Calculated properties

Formula; Space group; Case; Functional; Remark; Result
α-cristobalite SiO2(101) slab bearing 4.9 single silanols (≡Si-OH) per square nanometer of surface; -; "band of the O-H stretch of hydrogen-bonded OH bonded to Si (the higher in wavenumber of 2 such; one mode per cell) at the reacting site after the step O-H* + SiMe3(OMe) → O-SiMe2(OMe)* + CH4, in-plane cell area of 1.6 nm²"; DFT-PBEsol; "not checked against measurements; the product may have lower forms; rough, from few k-points"; IR intensity per cell summed over both in-plane directions 490 km/mol
amorphous mixed oxide of indium, gallium and zinc in the atomic proportions 1:1:2; -; O atom (bonded to 1 In, 1 Ga and 1 Zn at 1.82 to 2.10 Å), melt-quench model no. 7, without defects; r2SCAN with semicore states; "such values missed their lab check; a learned potential made the glass"; ¹⁷O C_Q 4.43 MHz
TaN; P-6m2; Fe migration by the vacancy mechanism, on Ta's site, paired with a vacancy of Ta; RPBE on r2SCAN geometries; "not checked against measurements; activation energies built on it missed their lab check"; "in-plane migration barrier, (001) plane 2.94 eV; Em (3D), upper bound 4.10 eV; highest transition-state energy among the impurity hops, referenced to the ground-state impurity–vacancy complex 1.75 eV"
F at the (114)[1-10] Σ9 STGB of fcc Cu; -; solute coverage of 0.92 nm⁻²; RPBE; "the same calculation in r2SCAN missed its lab check; a lower structure may exist"; E_seg at the most stable site (reference: most stable site in bulk Cu, negative = bound) -0.40 eV
the reaction Rh(acac)(CO)2* → Rh(acac)(CO)* + CO* on Rh(111) precovered with 11.4 Al per nm²; -; 1.57 nm² cell, acac: acetylacetonate; rev-vdW-DF2; "the layer has a lower arrangement that the search missed; the surface itself rearranges; the search may have missed a lower arrangement of the layer"; "Rh–C distance in the transition state, breaking bond 2.60 angstrom; absolute value of the transition-state imaginary frequency, frozen slab 106 cm⁻¹; net QTAIM charge on the adsorbate in the transition state -4.12 e; E_ZPE(TS) − E_ZPE(IS) -0.03 eV"
Ir(acac)3* → Ir(acac)2* + acac* on C2H5-modified Ir(111) (C2H5 coverage 3.1 nm⁻²); -; 1.61 nm² cell, acac: acetylacetonate; rev-vdW-DF2; "this method missed its lab check on clean surfaces' barriers; any barrier to entering the layer is left out; DFT didn't follow the whole path"; ETS relative to the gas-phase reactant 0.21 eV
amorphous In-Ga oxide (In:Ga = 1:5); -; "O atom (bonded to 1 In and 3 Ga; 2.81 Å from the defect) at an O vacancy with one H 2.2 Å away (charge -1; as H on metal; the missing O was bonded to 3 Ga; the metals nearest to the vacant site are Ga at 1.5 Å, Ga at 1.6 Å, Ga at 2.2 Å, In at 3.2 Å and Ga at 3.4 Å)"; LAK on r2SCAN geometries; "such values missed their lab check; a learned potential made the glass; metals trap two of the electrons, and in HSE06 such forms are almost never as stable as charge +1"; ¹⁷O C_Q -0.79 MHz
H-free amorphous silicon oxycarbide with 9 at.% C (Si42C10O64 model); -; reaction Si-C + HCl → Si-Cl + H-C of one molecule with one Si-C bond, at one 1.89 Å bond picked as typical, with the attacked Si bonded to 2 O and 2 C, and the leaving C to 4 Si at angles of 82°, 112° and 120° to the bond, at the transition state; r2SCAN+rVV10; the glass is a bond-switching model; "magnitude of the imaginary frequency with all other glass atoms fixed 1041 cm⁻¹; internuclear distance r between the attacked silicon and the leaving carbon 2.12 angstrom; distance of the molecule's chlorine atom from the attacked silicon atom 2.70 angstrom; distance of the transferred hydrogen atom from the molecule's chlorine atom 1.75 angstrom; internuclear distance r from the migrating H to the leaving-group C 1.39 angstrom"
H-terminated Si(001)-(2×1); -; neutral Ga atom on Si's site, in-plane supercell area of 2.36 nm²; r2SCAN+rVV10; a state is metallic, and so sensitive to the k-mesh; "Hirshfeld charge of the Ga atom (in the second atomic layer) -0.01 e; Hirshfeld charge of the Ga atom (in the fourth atomic layer (between the dimer rows)) -0.01 e; Hirshfeld charge of the Ga atom (in the ninth atomic layer) -0.01 e"
gas-phase insertion TaH3Cp2 + SiCl2 → TaH2(SiHCl2)Cp2; -; -; PW6B95-D3(BJ)//ωB97X-D3(BJ); the same calculation in ωB97M-V missed its lab check on transition metals' reaction enthalpies; ΔHr(T = 298 K) -228.1 kJ/mol
ruthenium acetylacetonate Ru(acac)3 on ruthenium (0001) precovered with boron at 23.9 atoms/nm²; -; 1.59 nm² cell, acac: acetylacetonate; r2SCAN+rVV10//rev-vdW-DF2; "the same calculation in rev-vdW-DF2 missed its lab check on clean surfaces; the search may have missed a lower arrangement of the layer"; "adsorbate binding energy (negative = attractive) -1.99 eV; change in adsorbate binding energy from the clean surface (positive = weakened, negative = strengthened) 1.81 eV"
In substituted for Cu at the (211) twin boundary of θ-phase CuAl2; -; solute swapped for a Cu atom 0.7 Å from the plane of the boundary, one per 0.74 nm² of boundary area; DFT-r2SCAN; "not checked against measurements; a lower, rearranged form isn't counted"; segregation energy relative to a substitutional site in bulk CuAl2 (negative = favorable segregation) -0.41 eV
4H-SiC; P6_3mc; O(C)-Ga(Si) associate, 4H polytype, charge -1, on the C site with 4 Si at 1.89 Å and the Si site with 4 C at 1.89 to 1.90 Å, atom: Ga with 3 C at 1.98 to 2.08 Å and 1 O at 2.25 Å, part of the defect; PBEsol ΔSCF on r2SCAN geometries; such values missed their lab check, which had only other elements; ΔEB(Ga 2p) relative to Ga_Si (q = -1) 0.12 eV
a-Ga-Zn-O (cation ratio Ga:Zn = 1:5); -; "Zn atom (bonded to 4 O; 3.16 Å from the defect) at an O vacancy holding one H (charge -1; as H on metal; the missing O was bonded to 5 Zn; nearest metals Zn at 2.0 Å, Zn at 2.0 Å, Zn at 2.2 Å, Zn at 2.4 Å and Zn at 2.5 Å)"; HSE06 on r2SCAN geometries; "such values missed their lab check; a learned potential made the glass; it may ionize in a larger cell; metals trap two of the electrons, and in HSE06 such forms are almost never as stable as charge +1"; ⁶⁷Zn C_Q -12.6 MHz
wurtzite ZnO; P63mc; Te on O's site, charge +1, spin 1/2, about C1 symmetry, nucleus: Te with 4 Zn at 2.51 to 2.64 Å, part of the defect and with the most spin; DFT-HSE06; -; "atomic spin population (Voronoi partitioning) 0.524 electrons; s-orbital spin population in the atom's PAW sphere 0.007 electrons; integrated p spin density inside the atomic PAW sphere 0.460 electrons"
fluorinated monoclinic HfO2 (-111) with 18.3 fluorine atoms per square nanometre, after 4.6 replacements per square nanometre of an O atom by 2 fluorine atoms; -; one impact of a neutral 50 eV Ar atom, incident at 90° to the surface plane, undeflected path 0.85 Å from F and 1.61 Å from Hf, respectively 2.1 and 2.9 Å beneath the highest host atom, depth positive below that atom, target temperature 0 K; r2SCAN molecular dynamics; one trajectory, not a mean; "instantaneous depth of the bombarding particle 0.8 fs into the trajectory -2.51 angstrom; instantaneous depth of the bombarding particle 5 fs into the trajectory -1.86 angstrom; instantaneous depth of the bombarding particle 9.2 fs into the trajectory -1.21 angstrom; instantaneous depth of the bombarding particle 13.4 fs into the trajectory -0.56 angstrom; instantaneous depth of the bombarding particle 17.6 fs into the trajectory 0.09 angstrom; instantaneous depth of the bombarding particle 21.9 fs into the trajectory 0.73 angstrom"
interstitial hydrogen near the Al2O3/Si(001) heterointerface; -; 0.5 Å into the amorphous Al2O3 from interface 1, the upper (001) face of Si against Al2O3, bonded to 1 O at charge +1, bonded to 1 Al at charge -1; DFT-HSE06; "one site in one model; shallow levels aren't counted; its depth differs with its charge"; "equilibrium trap charge state with EF at Ev of Si 1 e; charge state of lowest formation energy at the Si conduction band minimum -1 e"
hexagonal MoSi2; P6_222; C40, tension ∥ [2-1-10], all other σij = 0; DFT-PBEsol; "the same calculation in r2SCAN missed its lab check; treated as a metal, though r2SCAN gives it a small gap"; ideal tensile strength (first maximum of the true stress) 31.3 GPa
bare rutile GeO2(110); -; ordered monolayer of the sulfonic acid C10H5F17O3S (R-SO3H → RSO3* + H*, R = 1H,1H,2H,2H-perfluorodecyl, H* on a surface anion), surface density 2.8 molecules per nm², 1 in each cell; BEEF-vdW on rev-vdW-DF2 geometries; "this kind of calculation missed its lab check; sensitive to the slab's thickness; such changes were mostly too negative"; coating-induced vacuum level shift without band bending -0.91 eV
amorphous mixed oxide of indium, gallium and zinc in the atomic proportions 2:3:1; -; "O atom (neighbours Ga at 1.81 Å (which has 4 O), In at 2.14 Å (5 O), In at 2.17 Å (4 O); 3.38 Å from the defect) at an O vacancy (charge 0; the missing O was bonded to 3 In; nearest metals In at 1.8 Å, In at 2.0 Å, In at 2.5 Å, Zn at 3.4 Å and Ga at 3.5 Å), spectral broadening 1 eV, measured ZnO peak used as the energy calibration standard"; r2SCAN with half a core hole; "not checked against measurements; a learned potential made the glass"; "oxygen K-edge photoabsorption cross section at peak 1 of 3 1.19 Mb; σ_abs at O K-edge peak 2 of 3 0.46 Mb; O K-edge XANES peak cross-section (peak 3 of 3) 0.57 Mb"
the aqueous equilibrium [Ca(C2H7O7P2)(H2O)5]⁺ ⇌ [Ca(C2H6O7P2)(H2O)5] + H⁺; -; ligand, in any protonation state: 1-hydroxyethane-1,1-diphosphonate; PBE0-D3(BJ)/SMD//B3LYP-D4 with 12 explicit outer waters; "the same calculation in ωB97M-V/SMD missed its lab check; the method's mean absolute error on like measurements is 2.2 log units"; acid ionization constant (pK_a) at 25 °C 0.4
AlSb (F-43m) with Ge on 3.12% of the Sb sites (5.4×10²⁰ cm⁻³); -; periodic array of neutral dopants, at the undoped r2SCAN+rVV10 lattice, no spin-orbit coupling; TASK on r2SCAN geometries; the same calculation in HSE06 missed its lab check; "computed host band gap change from the same number of free holes alone (jellium countercharge, no dopant atoms) 0.019 eV; conductivity effective mass of the undoped host with an equal hole concentration in jellium 0.410 mₑ; unscreened free-carrier plasma energy of the dopant-free host under p-type jellium doping to the same carrier concentration 1.34 eV"
wet-etch step in which HF and H3O⁺ in water jointly break the Ge-Si bond of the SiGe cluster model GeH2(SiH3)-SiH3; -; dissociative (D) path, 3 added explicit waters, 1 M preassembled etchant; ωB97M-V/C-PCM//B3LYP-D4; "this method missed its lab check; the change with temperature is unreliable; ωB97M-V's barriers for Ge and SiGe are far above those from measured etch rates"; log10 of the per-bond transition state theory rate in s⁻¹ at 80 °C with 1 M preformed etchant complex -16.6
amorphous InGaZnO4 surface with OH at an areal density of 6.9 nm⁻²; -; "surface O atom (bonded to Ga and In, and to Zr of the adsorbate; 0.5 Å below the adsorbate-free surface's top heavy atom) beside the adsorbed product of the step O-H* + O-Zr(C5H5)(NMe2)2* → (O)2Zr(C5H5)(NMe2)* + HNMe2 (earlier: ZrCp(NMe2)3 binds at O-H and loses NMe2 as HNMe2), areal coverage of 0.86 per square nanometer"; r2SCAN ΔSCF on r2SCAN+rVV10 geometries; "its lab check passed, but had no case like this; one small patch, and a learned potential made the glass; the surface is metastable, as it has a lower form; the product may have lower forms"; "O 1s binding energy (referenced to the vacuum level of the adsorbate-free surface, calibrated to one measured line) 535.20 eV; EB(O 1s) − EB(substrate O 1s) 0.66 eV; O 1s CLS in the initial-state approximation, relative to the substrate peak 0.49 eV; O 1s XPS shift due to final-state effects, measured from the substrate's own peak 0.17 eV"
adsorbate-free Al(111); -; "N atom (in N2, which has no bond to the surface; bonded to N; one of 2 alike) of reacted N2O (split into N2 (with no bond to the surface) and O (on Al)), areal coverage of 0.91 per square nanometer"; RPBE ΔSCF on r2SCAN+rVV10 geometries; "its lab check passed, but had no case like this; other products may be lower; a charge-transfer final state, so the main line may lie higher"; N 1s binding energy (referenced to the Fermi level, calibrated to one measured line) 400.35 eV
wurtzite AlN; -; Zr(Al)-Hf(Al) associate, charge -1, spin 1/2, about Cs symmetry, nucleus: Al with 4 N at 1.80 to 1.92 Å, 3.22 Å from the atom with the most spin, mean of 2 alike; DFT-HSE06; the isotropic part lacks core polarization; "isotropic component of the aluminum-27 hyperfine interaction 25.1 MHz; ²⁷Al dipolar hyperfine coupling b (A∥ = a_iso + 2b) 1.45 MHz"
amorphous-phase HfAl2O5; -; reaction Hf-O + H2 → Hf-H + H-O of one molecule with one Hf-O bond, for one 2.07 Å Hf–O bond giving a low product, where the attacked Hf has 7 O nearest neighbours and the leaving O has 2 Al and 1 Hf at 103° and 104° to the bond; PBE0-D3(BJ) on r2SCAN+rVV10 geometries; "barely checked against measurements; a learned potential made the glass; probably about 0.2 eV too low, to judge by coupled cluster on molecules; the search is unsure in glasses with a metal; the attacked bond doesn't fully break; a higher saddle may lie on the way"; "ΔE‡ (relative to the separated gas molecule and glass) 1.44 eV; activation barrier ΔE‡ referenced to the molecule's most stable precursor state at the bond 1.01 eV"
adsorbate-free Mo(110); -; "band of the C-H stretch of CH3 bonded to Al and Mo (the lower in wavenumber of 2 such; one mode per cell) at the reacting site after the step AlHMe2 → AlMe2* + H*, in-plane cell area of 1.1 nm²"; DFT-PBEsol; "such values missed their lab check in r2SCAN+rVV10; the product may have lower forms"; harmonic vibrational frequency 2562 cm⁻¹
a-Ga-Zn-O (cation ratio Ga:Zn = 5:1); -; "O atom (bonded to 3 Ga; 3.16 Å from the defect) at an O vacancy holding one H (charge -1; as H on metal; the missing O was bonded to 2 Ga and 2 Zn; nearest metals Zn at 1.6 Å, Ga at 1.8 Å, Ga at 2.1 Å, Zn at 2.2 Å and Ga at 3.2 Å)"; LAK on r2SCAN geometries; "such values missed their lab check; a learned potential made the glass; metals trap two of the electrons"; ¹⁷O C_Q 4.68 MHz
Si3H8* → SiH3SiH2SiH2* + H* step on CsCl-type RuSi(110) with Ru/Si termination and a tmm precoverage of 2.1 nm⁻²; -; 0.97 nm² cell, tmm: trimethylenemethane; harmonic transition-state theory on rev-vdW-DF2; this method missed its lab check on clean surfaces' barriers; base-10 logarithm of the reaction probability per incident gas molecule at 300 °C, if not blocked by the layer 0.0
near-interface Ga dangling bond with three N back-bonds at SiO2/GaN(1-100); -; 0.7 Å into the GaN from interface 2, total charge 0, reaction: Ga• + HF → Ga-F + H; HISS; "one path at one site in one model; an end point may not be fully relaxed; not checked against measurements"; reaction energy 0.72 eV
amorphous In-Ga-Zn oxide (In:Ga:Zn = 1:3:6); -; "Zn atom (bonded to 3 O; to 4 O without the defect; 1.72 Å from the defect) at an O vacancy with one H 2.9 Å away (charge -1; as H on metal; the missing O was bonded to 1 Ga and 3 Zn; the metals nearest to the vacant site are Zn at 1.7 Å, Ga at 1.7 Å, Zn at 1.7 Å, Zn at 2.6 Å and Zn at 2.9 Å)"; DFT-r2SCAN; "such values missed their lab check; a learned potential made the glass; metals trap two of the electrons, and in HSE06 such forms are almost never as stable as charge +1"; "⁶⁷Zn C_Q 13.6 MHz; quadrupolar asymmetry 0.84"